First-principles data

(In + Ta)-doped rutile TiO2 (8-f.u. cell, Ti sites substituted with 4 In and 4 Ta), minimum-energy configuration among those sampled, fully optimized, P-421m symmetry, axes as in undistorted rutile, ordered a ≤ b by PBEsol on r²SCAN+rVV10 geometries (remark: this method missed its lab check) => electronic dielectric constant along a 5.12, high-frequency relative permittivity ε∞ in the b direction 5.12, ε^∞_cc 5.51
rutile cell of 8 TiO2 formula units with 1 Ti replaced with Be and 2 H inserted interstitially, lowest-energy arrangement identified, zero stress, space group P1, ideal rutile cell setting with a ≤ b by LDA (remark: the same calculation in PBEsol on the r2SCAN+rVV10 structure missed its lab check; the rutile cell is partly reconstructed) => electronic dielectric constant along a 6.28, high-frequency relative permittivity ε∞ in the b direction 6.28, ε^∞_cc 6.87
rutile-structured TiO2 with Ti-site Ge substitution (1 in 8 f.u.), P1 film, (101) orientation, epitaxially clamped to SnO2, axes of the rutile aristotype by PBEsol (remark: the same calculation in PBEsol on the r2SCAN+rVV10 structure missed its lab check) => electronic dielectric constant along a 5.78, high-frequency relative permittivity ε∞ in the b direction 5.79, ε^∞_cc 7.57
Be-alloyed rock-salt MgO containing 4 Be in place of Mg per 16 formula units, one quasi-random cell, (111) film clamped to the lattice of VN, space group P1, pseudocubic axes a ≤ b ≤ c by LDA (remark: the same calculation in PBEsol on the r2SCAN+rVV10 structure missed its lab check; for one orientation of the dopants) => electronic dielectric constant along a 3.14, high-frequency relative permittivity ε∞ in the b direction 3.13, ε^∞_cc 3.14
anatase TiO2:Ge (1 Ge_Ti per 16 f.u.), P-4m2 symmetry, no external stress, undistorted anatase cell axes, a ≤ b by PBEsol on r²SCAN+rVV10 geometries (remark: this method missed its lab check) => electronic dielectric constant along a 6.66, high-frequency relative permittivity ε∞ in the b direction 6.66, ε^∞_cc 6.17
a (001) superlattice of rutile TiO2 and SnO2, 7 and 1 cation planes in turn, stress-free, space group Pmna, the ideal rutile cell's axes a ≤ b by PBEsol (remark: the same calculation in PBEsol on the r2SCAN+rVV10 structure missed its lab check) => electronic dielectric constant along a 6.68, high-frequency relative permittivity ε∞ in the b direction 6.68, ε^∞_cc 7.94
SrSnO3 crystallized in a perovskite lattice, +2% biaxial strain in the (001) film plane, Pnma symmetry, axes of the pseudocubic cell with a ≤ b by PBEsol on r²SCAN+rVV10 geometries (remark: this method missed its lab check) => electronic dielectric constant along a 4.59, high-frequency relative permittivity ε∞ in the b direction 4.59, ε^∞_cc 4.50
CaZrO3 crystallized in a perovskite lattice, P21/m phase, (001) film, biaxial strain of +1%, a ≤ b in pseudocubic notation by PBEsol (remark: the same calculation in PBEsol on the r2SCAN+rVV10 structure missed its lab check) => electronic dielectric constant along a 4.71, high-frequency relative permittivity ε∞ in the b direction 4.64, ε^∞_cc 4.70